{"formula": "wurtzite GaN with Li on 4.17% of the cation sites and Ti on 8.33% of the cation sites", "case": "stress-free, one quasi-random Ga42Ti4Li2N48 cell", "xc": "DFT-r2SCAN", "remark": "the same calculation in r2SCAN+rVV10 missed its lab check", "optical permittivity perpendicular to c": 5.65, "optical permittivity along c": 5.83}
{"formula": "wurtzite ZnO with S on 2.08% of the anion sites", "case": "stress-free, Zn48O47S cell", "xc": "DFT-PBEsol", "remark": "the same calculation in r2SCAN+rVV10 missed its lab check", "optical permittivity perpendicular to c": 5.31, "optical permittivity along c": 5.37}
{"formula": "wurtzite GaN with 12.5% Li and 25% Si on the cation sublattice", "case": "stress-free, one quasi-random Ga30Si12Li6N48 cell", "xc": "DFT-r2SCAN", "remark": "the same calculation in r2SCAN+rVV10 missed its lab check", "optical permittivity perpendicular to c": 4.97, "optical permittivity along c": 5.14}
{"formula": "wurtzite Al0.75Sc0.25N with Y on 16.7% of the cation sites", "case": "(0001) film at 0% biaxial strain, one quasi-random Al28Sc12Y8N48 cell", "xc": "r2SCAN+rVV10", "remark": "this method missed its lab check", "optical permittivity perpendicular to c": 5.24, "optical permittivity along c": 5.42}